Calculated properties

Formula	Case	Theory	Remark	Result
CN-covered Mo(110)	surface cell area 1.12 nm²	rev-vdW-DF2	-	E_f/adsorbate (mean) at 0.9 per nm², gas references CH4, NH3 and H2 0.44 eV; E_f/adsorbate (mean) at 1.8 per nm², gas references CH4, NH3 and H2 0.37 eV; E_f/adsorbate (mean) at 2.7 per nm², gas references CH4, NH3 and H2 0.45 eV; E_f/adsorbate (mean) at 3.6 per nm², gas references CH4, NH3 and H2 0.47 eV; E_f/adsorbate (mean) at 4.5 per nm², gas references CH4, NH3 and H2 0.56 eV; E_f/adsorbate (mean) at 5.3 per nm², gas references CH4, NH3 and H2 0.64 eV
B/Ru(10-11) adlayer system with atomic B	surface cell area 0.93 nm²	r²SCAN+rVV10//rev-vdW-DF2	-	average formation energy per adsorbate at a coverage of 1.1 nm⁻², relative to gas-phase BH3 and H2 -2.43 eV; average formation energy per adsorbate at a coverage of 4.3 nm⁻², relative to gas-phase BH3 and H2 -2.22 eV; average formation energy per adsorbate at a coverage of 7.6 nm⁻², relative to gas-phase BH3 and H2 -1.98 eV; average formation energy per adsorbate at a coverage of 11.9 nm⁻², relative to gas-phase BH3 and H2 -1.72 eV; average formation energy per adsorbate at a coverage of 15.1 nm⁻², relative to gas-phase BH3 and H2 -1.60 eV; average formation energy per adsorbate at a coverage of 17.3 nm⁻², relative to gas-phase BH3 and H2 -1.56 eV
(CH3)3CN adlayer/MoSi2(10-11) (hexagonal phase, Si-terminated)	surface cell area 1.07 nm²	optB88-vdW//rev-vdW-DF2	not checked against measurements	E_f/adsorbate (mean) at 0.9 per nm², gas references CH4, NH3 and H2 1.57 eV; E_f/adsorbate (mean) at 1.9 per nm², gas references CH4, NH3 and H2 1.64 eV; E_f/adsorbate (mean) at 2.8 per nm², gas references CH4, NH3 and H2 1.79 eV; E_f/adsorbate (mean) at 3.7 per nm², gas references CH4, NH3 and H2 1.98 eV
adsorbed layer of titanium atoms on the Si termination of C49-TiSi2(021) (lattice constants a < c < b)	surface cell area 1.36 nm²	RPBE//rev-vdW-DF2	not checked against measurements	adlayer formation energy per adsorbate at 0.7/nm², with bulk Ti as the reference state -0.48 eV; adlayer formation energy per adsorbate at 3.7/nm², with bulk Ti as the reference state -0.26 eV
atomic F adlayer on Si-terminated CoSi2(111)	surface cell area 1.12 nm²	r²SCAN+rVV10//rev-vdW-DF2	not checked against measurements	E_form per adsorbate (mean, 0.9 nm⁻², F2(g) reference) -4.02 eV
SiH3 adlayer on Si-terminated MnP-type RhSi(011) (b < a < c)	surface cell area 1.58 nm²	optB88-vdW//rev-vdW-DF2	not checked against measurements	average formation energy per adsorbate at a coverage of 2.5 nm⁻², relative to gas-phase SiH4 and H2 -1.02 eV; average formation energy per adsorbate at a coverage of 3.8 nm⁻², relative to gas-phase SiH4 and H2 -0.94 eV; average formation energy per adsorbate at a coverage of 5.1 nm⁻², relative to gas-phase SiH4 and H2 -0.86 eV; average formation energy per adsorbate at a coverage of 6.3 nm⁻², relative to gas-phase SiH4 and H2 -0.76 eV; average formation energy per adsorbate at a coverage of 7.6 nm⁻², relative to gas-phase SiH4 and H2 -0.66 eV; average formation energy per adsorbate at a coverage of 10.1 nm⁻², relative to gas-phase SiH4 and H2 -0.37 eV
Al/Ir(100) adlayer system with atomic Al	surface cell area 1.19 nm²	rev-vdW-DF2	not checked against measurements	adlayer formation energy per adsorbate at 0.8/nm², with bulk Al as the reference state -2.12 eV; adlayer formation energy per adsorbate at 3.4/nm², with bulk Al as the reference state -2.05 eV; adlayer formation energy per adsorbate at 5.0/nm², with bulk Al as the reference state -2.03 eV; adlayer formation energy per adsorbate at 6.7/nm², with bulk Al as the reference state -2.03 eV; adlayer formation energy per adsorbate at 8.4/nm², with bulk Al as the reference state -1.83 eV; adlayer formation energy per adsorbate at 10.1/nm², with bulk Al as the reference state -1.68 eV
atomic Ta adlayer on N-terminated ε-TaN(10-11)	surface cell area 1.12 nm²	optB88-vdW//rev-vdW-DF2	not checked against measurements; at best metastable in rev-vdW-DF2	adlayer formation energy per adsorbate at 15.2/nm², with bulk Ta as the reference state 0.53 eV; adlayer formation energy per adsorbate at 16.1/nm², with bulk Ta as the reference state 0.75 eV
adsorbed OH on the Si-terminated (112) surface of tetragonal WSi2	surface cell area 1.24 nm²	optB88-vdW//rev-vdW-DF2	not checked against measurements; the surface itself rearranges	average formation energy per adsorbate at a coverage of 7.2 nm⁻², relative to gas-phase H2O and H2 -1.28 eV; average formation energy per adsorbate at a coverage of 9.6 nm⁻², relative to gas-phase H2O and H2 -1.22 eV; average formation energy per adsorbate at a coverage of 12.1 nm⁻², relative to gas-phase H2O and H2 -1.17 eV; average formation energy per adsorbate at a coverage of 14.5 nm⁻², relative to gas-phase H2O and H2 -1.07 eV
CHC adlayer on the Al/Rh-terminated RhAl(110) surface	surface cell area 1.01 nm²	rev-vdW-DF2	not checked against measurements	average formation energy per adsorbate at a coverage of 8.9 nm⁻², relative to gas-phase CH4 and H2 3.98 eV; average formation energy per adsorbate at a coverage of 11.9 nm⁻², relative to gas-phase CH4 and H2 4.38 eV
adlayer of atomic Si on Si-terminated PtSi(011) (axes b < a < c)	surface cell area 1.58 nm²	optB88-vdW//rev-vdW-DF2	not checked against measurements; the surface itself rearranges; lies above a mixture of thinner and denser layers in rev-vdW-DF2	average formation energy per adsorbate at a coverage of 7.6 nm⁻², relative to gas-phase SiH4 and H2 -0.04 eV
an adlayer of SiCl on Si-terminated NiSi2(111)	1.15 nm² cell	RPBE//rev-vdW-DF2	not checked against measurements; lies above a mixture of thinner and denser layers in rev-vdW-DF2	E_f/adsorbate (mean) at 1.7 per nm², gas references SiH4, HCl and H2 -0.72 eV; E_f/adsorbate (mean) at 6.1 per nm², gas references SiH4, HCl and H2 -0.58 eV; E_f/adsorbate (mean) at 9.5 per nm², gas references SiH4, HCl and H2 -0.25 eV
atomic P adlayer on Si-terminated Mo3Si(110)	surface cell area 1.35 nm²	rev-vdW-DF2	not checked against measurements; at best metastable in rev-vdW-DF2	average formation energy per adsorbate at a coverage of 17.7 nm⁻², relative to gas-phase PH3 and H2 -0.37 eV; average formation energy per adsorbate at a coverage of 18.5 nm⁻², relative to gas-phase PH3 and H2 -0.31 eV
an adlayer of CN on Ni-terminated δ-Ni2Si(100) (axes b < a < c)	1.05 nm² cell	optB88-vdW//rev-vdW-DF2	not checked against measurements; the surface itself rearranges; at best metastable in rev-vdW-DF2	E_f/adsorbate (mean) at 9.6 per nm², gas references CH4, NH3 and H2 2.81 eV
atomic N adlayer on Al-terminated Al3Ta(110)	surface cell area 1.4 nm²	r²SCAN+rVV10//rev-vdW-DF2	not checked against measurements; the surface itself rearranges; at best metastable in rev-vdW-DF2; may be too high, as it was run without spin; may be far too high, as forms that rebuild the surface were set aside	E_form per adsorbate (mean, 11.5 nm⁻², N2(g) reference) -1.03 eV
adlayer of CH3CH(CH3)O on Al-terminated γ-TiAl(110)	surface cell area 1.37 nm²	optB88-vdW//rev-vdW-DF2	not checked against measurements	E_f/adsorbate (mean) at 0.7 per nm², gas references CH4, H2O and H2 0.47 eV; E_f/adsorbate (mean) at 1.5 per nm², gas references CH4, H2O and H2 0.48 eV; E_f/adsorbate (mean) at 2.2 per nm², gas references CH4, H2O and H2 0.47 eV; E_f/adsorbate (mean) at 2.9 per nm², gas references CH4, H2O and H2 0.50 eV; E_f/adsorbate (mean) at 3.7 per nm², gas references CH4, H2O and H2 0.47 eV; E_f/adsorbate (mean) at 4.4 per nm², gas references CH4, H2O and H2 0.47 eV